Computed values

Crystal	Symmetry	Case	Functional	Result
Hf2AgCu	P4mm	(110) surface, 9.4 Å film	DFT-r2SCAN	surface energy 1.84 J/m²
monoclinic Bi4Pt2Rh	No. 12	(001) slab, 12.1 Å thick film	DFT-PBEsol	theoretical band gap 0.00 eV